First-principles data

formula; symmetry; theory; result
Sn₄Ni₂Ca₃; C2/m, no. 12; r2SCAN meta-GGA; "average Bader volume per Ca atom 14.9 Å³; average Bader volume per Ni atom 18.6 Å³; average Bader volume per Sn atom 33.1 Å³"
Ca2La3Pd4; P21/c; r2SCAN meta-GGA; "average Bader volume per Ca atom 16.3 Å³; average Bader volume per La atom 23.9 Å³; average Bader volume per Pd atom 33.2 Å³"
vacancy-ordered double perovskite PdCs₂Br₆; -; r2SCAN+rVV10; "average Bader volume per Cs atom 35.5 Å³; average Bader volume per Pd atom 14.2 Å³; average Bader volume per Br atom 34.7 Å³"
BaCu₂P₂O₈; P1̄, no. 2; r2SCAN+U; "average Bader volume per Ba atom 25.0 Å³; average Bader volume per Cu atom 11.0 Å³; average Bader volume per P atom 2.9 Å³; average Bader volume per O atom 15.8 Å³"
Au₅Cu₂; C2/c, no. 15; r2SCAN meta-GGA; "average Bader volume per Cu atom 11.3 Å³; average Bader volume per Au atom 17.9 Å³"
BaNa₃As₂; Immm, no. 71; r2SCAN+rVV10; "average Bader volume per Na atom 10.9 Å³; average Bader volume per Ba atom 30.4 Å³; average Bader volume per As atom 49.2 Å³"
Ga₂ZnIr₂NiZr₃; Amm2, no. 38; r2SCAN meta-GGA; "average Bader volume per Zr atom 13.3 Å³; average Bader volume per Ni atom 15.5 Å³; average Bader volume per Ir atom 23.7 Å³; average Bader volume per Zn atom 14.9 Å³; average Bader volume per Ga atom 15.7 Å³"
Y4Rh2Au; R-3m; r2SCAN meta-GGA; "average Bader volume per Y atom 16.9 Å³; average Bader volume per Rh atom 34.1 Å³; average Bader volume per Au atom 28.0 Å³"